Computed values

Task: estimate the DFT-r2SCAN result for the (013) facet of Ni-Pt compound NiPt2 (Pnma, no. 62).
Answer: surface energy 1.72 J/m2

Q: What does DFT-r2SCAN give for the (111) facet of Cu-Al compound CuAl (Pmma, no. 51)?
A: The work function is 4.50 eV.

Q: What does r²SCAN+rVV10 give for NbMoInB2 (Pmmn)?
A: The formation energy is -0.55 eV/atom.

Task: estimate the a fit to the RPA's screening (on r²SCAN's bands) result for AlSiP (R3m, no. 160).
Answer: inverse range of the screening 1.21 Å⁻¹

Task: estimate the r²SCAN+rVV10 result for CsIn2Al2Sb3Te2 (P-4m2, no. 115).
Answer: density 5.02 g/cm³, energy above competing phases 38 meV/atom and cohesive energy 3.19 eV/atom

Q: What does r²SCAN+rVV10 give for the BaInAsTe(001) surface (P21/c, no. 14) (remark: perhaps lowered by a distortion)?
A: The surface energy is 0.50 J/m2.

Q: What does r²SCAN+U give for ZnFe2(SeO4)4 (P-1, no. 2) (remark: the magnetic order is undecided)?
A: The net magnetic moment is 0.14 μB/atom.

Q: What does r²SCAN+rVV10 give for Ti2PTe2 (P-3c1, no. 165)?
A: The density is 5.58 g/cm³, the energy above competing phases is 8 meV/atom, the cohesive energy is 4.71 eV/atom and the states at Fermi level is 0.39 per eV per atom.

Task: estimate the r²SCAN+rVV10 result for Hf3TeSe (P4/mmm, no. 123).
Answer: net magnetic moment 0.00 μB/atom

Q: What does DFT-PBEsol give for the lutetium copper sulfide LuCuS2 (P3m1, no. 156)?
A: The bulk modulus is 89 GPa.

Q: What does HSE06+D3 give for In(OH)2F (P21)?
A: The net magnetic moment is 0.00 μB/atom.

Q: What does DFT-r2SCAN give for the lanthanum cobalt boride La2Co14B (P42/mnm, no. 136)?
A: The net magnetic moment is 1.31 μB/atom.
In the lab, La2Co14B (phase not stated) shows a saturation moment per atom of 1.14 μB (4.2 K).

Q: What does r²SCAN+rVV10 give for the Heusler Ru2HfSn(331) surface (Fm-3m, no. 225)?
A: The surface energy is 2.81 J/m2.

Task: estimate the DFT-r2SCAN result for the (001) surface of ThMo2O8 (P21/c).
Answer: ionization energy 7.90 eV

Q: What does r²SCAN+rVV10 give for the copper aluminum bromide CuAlBr4 (Pnma, no. 62)?
A: The shear modulus is 8 GPa and the Young's modulus is 20 GPa.

Q: What does DFT-HSE06 give for CuZnSc2GaO6 (C2/m, no. 12)?
A: The theoretical band gap is 2.95 eV.

Task: estimate the a search for hops corrected in HSE06 (with a learned potential, which alone relaxed some or all structures) result for the iron vanadium oxide FeVO4 (P-43m, no. 215) (ion: H, by: interstitial, directions: 3).
Answer: migration barrier for interstitial H in all three directions, by HSE06 0.13 eV

Q: What does DFT-r2SCAN give for the (210) facet of calcium indium oxide CaIn2O4 (Fd-3m, no. 227) (remark: may be polar)?
A: The surface energy is 1.47 J/m2.

Task: estimate the DFT-HSE06 result for the strontium platinum titanium oxide Sr2PtTiO6 (P21/c, no. 14).
Answer: theoretical band gap 2.65 eV

Task: estimate the r²SCAN+DMFT at 600 K with a fixed double counting, paramagnetic result for the Fe-Ni-Al compound Fe3NiAl4 (P4/mmm, no. 123) (double counting: fixed, kelvin: 600).
Answer: paramagnet's gap by DMFT 0.0 eV and paramagnet's largest lasting local moment along one axis by DMFT 0.95 μB

Task: estimate the DFT-HSE06 result for ZnGe2S3 (Imm2).
Answer: theoretical least direct gap 2.89 eV and theoretical band gap with spin-orbit coupling 2.36 eV

Q: What does DFT-r2SCAN give for a neutral O vacancy in LiLa2SbO6 (P21/c) (O-rich)?
A: The formation energy is 4.33 eV.

Q: What does DFT-r2SCAN give for TiBBi (Cmmm, no. 65)?
A: The density is 7.83 g/cm³, the energy above competing phases is 138 meV/atom, the cohesive energy is 4.89 eV/atom and the states at Fermi level is 0.33 per eV per atom.

Q: What does DFT-r2SCAN give for YAl3C3 (Pnma)?
A: The formation energy is -0.43 eV/atom.

Q: What does DFT-r2SCAN give for CaC3H3Br2 (P-3)?
A: The formation energy is -0.84 eV/atom.

Q: What does DFT-r2SCAN give for the (100) surface of Tm3Sc2Ru2 (C2/c)?
A: The surface energy is 1.29 J/m2.

Q: What does DFT-r2SCAN give for the hafnium copper zinc germanide Hf2CuZnGe2 (P42/mmc, no. 131)?
A: The volume is 16.3 Å³/atom.

Q: What does DFT-r2SCAN give for Li3Ag2AuGa4Al2O12 (C2/m, no. 12)?
A: The volume is 10.1 Å³/atom.

Q: What does DFT-r2SCAN give for La12BiMg3Al5Se27 (P1)?
A: The energy above competing phases is 22 meV/atom.

Task: estimate the r²SCAN+rVV10 result for Li6ZnGe3Te2S8 (C2, no. 5).
Answer: density 3.23 g/cm³, energy above competing phases 24 meV/atom and cohesive energy 3.59 eV/atom

Task: estimate the DFT-r2SCAN result for the barium hafnium tin oxide Ba2HfSnO6 (Fm-3m, no. 225).
Answer: hole self-trapping energy 0.28 eV and depth of the self-trapped hole's level 1.02 eV

Task: estimate the DFT-r2SCAN result for NbVC2 (R-3m) (remark: the magnetic order is undecided).
Answer: largest atomic moment 0.32 μB, magnetisation 0.00 T, size of the spin polarisation at Fermi level 0.00 % and lead of parallel spins over the best other order -1 meV per magnetic atom